Compound & Symmetry & System & Functional & Remark & Formation energy E_f [eV] \\
\hline
Ga4AlAs5 (gallium aluminum arsenide) & No. 160 & neutral point defect Ga_As (site 1 of 5), 30-atom cell, from the pure elements & PBE & - & 1.92 \\
BaAu5 intermetallic & No. 191 & neutral point defect C_i, 36-atom cell, Au-rich & LDA & - & 4.06 \\
Ga4Se3S & No. 156 & neutral point defect V_Se (site 2 of 3), under +2% of biaxial strain in the (0001) plane, 32-atom cell, from the pure elements & RPBE+D3 & doubtful: it includes the strain energy of another functional's geometry & 2.95 \\
HgZnS2 (mercury zinc sulfide) & No. 160 & neutral point defect V_S (next to 4 Zn), 32-atom cell, from the pure elements & MACE-MPA-0 (machine-learned potential) & - & 3.45 \\
Li2RhPtGa4 intermetallic & No. 166 & neutral point defect C_i, 32-atom cell, from the pure elements & PET-OMat-S (machine-learned potential) & - & 3.11 \\
InAl2P3 (indium aluminum phosphide) & No. 156 & neutral point defect V_P (next to 3 Al and 1 In), under -2.4% of biaxial strain in the (0001) plane ({111} on the underlying cubic axes), 24-atom cell, from the pure elements & PBEsol & - & 3.30 \\
K2TaNbO6 (potassium tantalum niobium oxide) & No. 123 & neutral point defect V_O (next to 2 Ta), 30-atom cell, from the pure elements & PBEsol & - & 5.76 \\
Ge3Si & No. 2 & neutral point defect V_Ge (next to 3 Ge and 1 Si), 32-atom cell, Si-rich & r2SCAN & - & 3.27 \\
Ti4InAlC2 (titanium indium aluminum carbide) & No. 187 & neutral point defect V_Al, under -1.5% of biaxial strain in the (0001) plane, 32-atom cell, from the pure elements & LDA & doubtful: it includes the strain energy of another functional's geometry & 3.12 \\
PbSb2O6 & No. 162 & neutral point defect V_O, 27-atom cell, from the pure elements & r2SCAN & - & 3.72 \\
Ti5SiN8 & No. 82 & neutral point defect V_Ti (site 1 of 2), 28-atom cell, from the pure elements & r2SCAN & - & 11.28 \\
Li5PCl2 & No. 10 & neutral point defect V_Li (site 1 of 5), 32-atom cell, from the pure elements & r2SCAN+D4 & doubtful: it includes the strain energy of another functional's geometry & 2.22 \\
TaSiC2 & No. 186 & neutral point defect F_i, 32-atom cell, from the pure elements & PBEsol & - & -1.87 \\
CsH2PO4 & No. 11 & neutral point defect V_H (1-fold site), 32-atom cell, from the pure elements & PBEsol & - & 3.15 \\
HfZr2N3 (hafnium zirconium nitride) & No. 139 & neutral point defect H_i, 30-atom cell, from the pure elements & r2SCAN & doubtful: it includes the strain energy of another functional's geometry & 1.43 \\
Mo2Ti2CN & No. 119 & neutral point defect V_Ti, 30-atom cell, from the pure elements & r2SCAN & doubtful: it includes the strain energy of another functional's geometry & 3.31 \\